Calculations on InSe3 [P1] with r²SCAN+rVV10 yield a bandgap pressure coefficient αP of -44.4 meV/GPa, a calculated hydrostatic deformation potential of the gap (dE_g/dlnV) of 0.88 eV, a calculated hydrostatic deformation potential of the lowest direct gap (dE/d ln V) of 0.57 eV and a bulk modulus (K) of 19.8 GPa. Calculations on CaScMg2 [P4/mmm] with r2SCAN yield an ε′(633 nm) of -2.5 and an imaginary permittivity ε″ at 633 nm of 12. Calculations on YTaRh2Sb2 [Pmn21] with r2SCAN yield a first-neighbor distance r(Ta–Rh) of 2.48 Å, a first-neighbor distance r(Rh–Sb) of 2.62 Å and a first-neighbor distance r(Y–Rh) of 2.81 Å. Calculations on KBa2BiO5 [Immm] with r2SCAN yield a calculated direct band gap of 2.03 eV and a calculated electronic band gap Eg with SOC included of 2.05 eV. With r²SCAN+rVV10, we obtain for CrNb2Se6 [P-1] a first-neighbor distance r(Nb–Se) of 2.45 Å and a first-neighbor distance r(Cr–Se) of 2.49 Å. With r2SCAN, we obtain for Y2PdPt3Ga4 [P-4m2] a DOS(EF) (with SOC) of 0.50 per eV per atom. With r2SCAN, we obtain for La2GaAl [P4/mmm] a lanthanum electric field gradient (Vzz) of -0.07 ×10²¹ V/m², a (Vxx − Vyy)/Vzz at the La site of 0.00, a La quadrupolar coupling magnitude of 0.333 MHz, a max. NQR freq. (La) of 0.071 MHz, a gallium electric field gradient (Vzz) of 0.10 ×10²¹ V/m² and a (Vxx − Vyy)/Vzz at the Ga site of 0.00. Calculations on CsRb2CaBr5 [Immm] with r²SCAN+rVV10 yield an electron mass parallel to the c-axis of 0.39 m₀, an a-axis electron effective mass of 0.41 m₀ and an effective electron mass in the b direction of 0.45 m₀. Calculations on La2Pd4Ga3Bi [P-4m2] with r2SCAN yield a number of electrons in occupied 6p states per Bi atom of 3.2 and an occupied Bi 6p band centre relative to EF of -3.48 eV. With r2SCAN, we obtain for SrB2Se4 [Cc] an elastic stiffness constant C44 of 25.1 GPa, an elastic stiffness constant C55 of 18.6 GPa, an elastic stiffness constant C66 of 13.0 GPa, an elastic stiffness constant C15 of -2.9 GPa, an elastic stiffness constant C25 of -2.1 GPa and an elastic stiffness constant C35 of -17.6 GPa. With r²SCAN+U, we obtain for MgFeInO4 [Imma] an elastic stiffness constant C44 of 90.0 GPa, an elastic stiffness constant C55 of 80.7 GPa and an elastic stiffness constant C66 of 61.2 GPa. Calculations on LaScAu4Al2 [R-3m] with r2SCAN yield a hyperbolic bandwidth of 0.00 eV and an average interband contribution to Im(ε) in the 800–2500 nm range of 37. Calculations on K3Sr(BO3)2 [P-3m1] with r2SCAN yield a DOS at EF of 0.41 per eV per atom. With r²SCAN+U, we obtain for SrMg30CrO32 [P4/mmm] an effective mass of electrons in the (001) plane of 0.40 m₀ and an electron mass parallel to the c-axis of 0.46 m₀. Calculations on Mg2Sn3 [Imma] with r2SCAN yield a V/N of 25.5 A^3/atom. With r2SCAN, we obtain for Sc4CoRh2 [R-3m] a first-neighbor distance r(Sc–Rh) of 2.71 Å and a first-neighbor distance r(Sc–Co) of 2.74 Å.